Computed values

## cubic RuAl in Pm-3m, cubic, interstitial fluorine diffusion
PBEsol on rescaled r²SCAN geometries results
remark: not checked against measurements
migration barrier for 3D diffusion without ZPE correction: 0.09 eV
migration energy Em for three-dimensional diffusion including r2SCAN ZPE: 0.07 eV

## wurtzite Al0.67Sc0.33N with compensating vacancies on 2.08% of the cation sites and compensating vacancies on 2.08% of the N sites, stress-free, one quasi-random Al31Sc16N47 cell, lowest unconstrained path found for polarization reversal in 48 formula units
DFT (r2SCAN) results
remark: not checked against measurements
polarization switching barrier: 43.6 meV per formula unit